First-principles data

Compound & System & Theory & Remark & Result \\
\hline
crystalline Zr3HfN4/amorphous ZrO2 gate stack, interfacial oxygen 4.5 nm⁻² & - & r2SCAN meta-GGA & a learned potential made the glass; this method failed its lab check & EWF 3.787 eV \\
cubic Mg2Si(110)/tetragonal KAgO(101) interface & - & r2SCAN+rVV10 & - & interface separation energy 1.33 J m-2; shortest film–substrate distance 1.87 angstrom; interfacial dipole energy 2.47 eV \\
F interstitial at the A-type NiSi2(111)/Si(111) interface & impurity sheet density 1.95×10¹⁴ cm⁻² & HSE06 hybrid DFT & another sort of site lies lower; a nearly equal site gives another shift; this method puts another site lower; a lone dopant may differ; an idealized interface; the same calculation in r2SCAN failed its lab check & interstitial energy in the silicon interior with respect to the main interface site 0.39 eV; energy difference, interfacial interstitial minus principal interface site -0.10 eV; energy on the Si site in the first atomic layer of NiSi2 relative to the main interface site -0.08 eV; interstitial site energy in the bulk-like region of NiSi2, referenced to the main interfacial site 1.56 eV \\
cubic YPd3(111)/trigonal SrMg2N2(0001) interface & - & r2SCAN+rVV10 & - & shortest film–substrate distance 2.35 angstrom; interfacial dipole energy 1.38 eV \\
Cmcm TiSi2(021) on R-3m RbDyO2(10-14) & - & r2SCAN+rVV10 & this method failed a lab check: work of separation & interface separation energy 1.22 J m-2 \\
In in place of Si at the interface of Sc3Si5(11-20) on Si(001) & 0.56×10¹⁴ per cm² & r2SCAN meta-GGA & the reference site may not be converged; an idealized interface; this method failed its lab check & E_seg (from bulk Si) -0.95 eV; dopant energy at the interface relative to that in bulk Sc3Si5 0.05 eV \\
InSe monolayer on a Ti3C2Cl2 electrode & - & r2SCAN+rVV10 with HSE06 band edges & this method failed a lab check: a barrier's change between two contacts, against spectra & Schottky barrier height for electrons 0.548 eV; Schottky barrier height for holes 1.864 eV \\
BePd/AlN(000-1) & - & r2SCAN with HSE06 band edges & this method failed its lab check & Schottky barrier height for electrons 2.48 eV; Schottky barrier height for holes 3.12 eV \\
face-centered cubic Au(110)/hexagonal PdTe(10-10) interface & - & r2SCAN+rVV10 & - & interface separation energy 1.53 J m-2; shortest film–substrate distance 2.83 angstrom; V_CPD 0.11 eV \\
F-43m InAs(100) on I-42d CuAlTe2(001), fit 2 & - & r2SCAN+rVV10 & not checked against measurements & hole barrier from the film into the substrate -0.59 eV; electron barrier from the substrate into the film -2.12 eV \\
Mo3Os/H-terminated diamond(001) & - & r2SCAN meta-GGA & - & specific interface energy γ_i 3.19 J m-2 \\
epitaxial SrHfO3/Ge(001) interface, with 0 added O atoms & - & r2SCAN+rVV10 & an idealized interface; not checked against measurements & frozen-ion A/C of the interface 8.9 m²/F; interface contribution to EOT (frozen ions) 3.1 angstrom \\
orthorhombic ZnSiN2(010)/wolframite-type InNbO4(010) interface & - & r2SCAN+rVV10 & - & interface separation energy 2.48 J m-2; shortest film–substrate distance 1.68 angstrom; interfacial dipole energy 0.12 eV \\
tetragonal Li2CN2(101) on top of tetragonal BaTiO3(110) & - & r2SCAN+rVV10 with HSE06 band edges & - & hole barrier from the film into the substrate 0.95 eV; electron barrier from the substrate into the film 2.58 eV \\
chalcopyrite MgGeAs2(100) on top of tetragonal CdGeAs2(100), lattice match 2 & - & r2SCAN+rVV10 & not checked against measurements & hole barrier from the film into the substrate -0.38 eV; electron barrier from the substrate into the film 0.72 eV \\
Fm-3m Ar(100) on I-42m Cu2WS4(001) & - & r2SCAN+rVV10 & - & interface separation energy 0.16 J m-2; shortest film–substrate distance 3.86 angstrom; interfacial dipole energy -0.08 eV \\
cubic GaSb(100) on top of tetragonal InGaAs2(001) [zincblende (100)], lattice match 4 & - & r2SCAN+rVV10 with HSE06 band edges & not checked against measurements & hole barrier from the film into the substrate 0.50 eV; electron barrier from the substrate into the film 0.56 eV \\
junction between In0.625Al0.375As0.5625Sb0.4375 and AlxGa1−xSb (x = 0.0625), strained to InAs0.6875Sb0.3125 (001) & - & HSE06 + spin-orbit coupling & - & electron barrier from the first layer into the second layer 0.180 eV; hole barrier from the first layer into the second layer -0.404 eV; computed energy gap of the first layer 0.621 eV; computed energy gap of the second layer 0.397 eV \\
amorphous La0.6Mg0.4O1.3 on 4H-SiC & - & dielectric-dependent PBE0 & a learned potential made the glass & computed E_g,ins 5.318 eV \\
body-centered cubic Ta(110)/cubic Cu3NbSe4(110) interface & - & r2SCAN+rVV10 & - & shortest film–substrate distance 2.58 angstrom; interfacial dipole energy -0.04 eV \\
cubic SrTl(110)/orthorhombic Rh2O3(001) interface & - & r2SCAN+rVV10 & - & shortest film–substrate distance 2.23 angstrom; interfacial dipole energy -2.71 eV \\
ζ-Fe2N-type W2C(010)/monoclinic Pd5B2(11-1) interface & - & r2SCAN+rVV10 & - & interface separation energy 3.78 J m-2; shortest film–substrate distance 1.58 angstrom; V_CPD -0.07 eV \\
monoclinic Ta2O5(100) on top of cubic HfO2(110) & - & r2SCAN+rVV10 with HSE06 band edges & - & hole barrier from the film into the substrate -0.20 eV; electron barrier from the substrate into the film -0.94 eV \\
tetragonal PtS(112) on top of rhombohedral CaMgC2O6(10-14) & - & r2SCAN+rVV10 with HSE06 band edges & - & hole barrier from the film into the substrate 3.47 eV; electron barrier from the substrate into the film -2.16 eV \\